Calculated properties

monoclinic Y₂Ir₂Ge [C2/c] by a calculation of the electrons' pair interaction (RPA screening on LDA's bands) -> dimensionless screened Coulomb repulsion μ 0.30